ordered Hg0.25Zn0.75S (P3m1, no. 156) by evGW0@r²SCAN -> calculated minimum vertical band gap 2.038 eV